Computed values

[transition-state theory with Eckart tunneling on ωB97M-V//ωB97X-D3(BJ)] gas-phase abstraction Si(CH3)3(N(CH3)2) + CF3 → Si(CH2)(CH3)2(N(CH3)2) + CHF3: log₁₀ reaction probability per collision (100 °C, high-pressure limit) = -8.3, log₁₀ reaction probability per collision (200 °C, high-pressure limit) = -7.8, log₁₀ reaction probability per collision (300 °C, high-pressure limit) = -7.4, log₁₀ reaction probability per collision (400 °C, high-pressure limit) = -7.0